With r2SCAN meta-GGA, we obtain for monoclinic Lu₄S₅O [C2, #5] a volume of 21.6 Å³ per atom.